Computed values

Within LDA, a neutral hydrogen interstitial defect (H_{i}) in orthorhombic GaIn4N5 [Imm2, No. 44] (30-atom supercell) is found to have a calculated energy gap between occupied and unoccupied states of 0.000 eV.

A neutral germanium monovacancy (V_{Ge}) (site 1 of 2) in monoclinic Al2Ge2O7 [P21/m, No. 11] (44-atom supercell) was studied in HSE06, where its calculated energy gap between occupied and unoccupied states equals 3.158 eV, its net magnetic moment of the simulation cell (spin only) equals 2 Bohr magnetons and its maximum spin magnetic moment on a single atom equals 0.783 Bohr magnetons.